DFT results

Q: What does hybrid DFT (HSE06) give for SnCdRhLi (F4̄3m, No. 216)?
A: The computed Eg is 0.00 eV.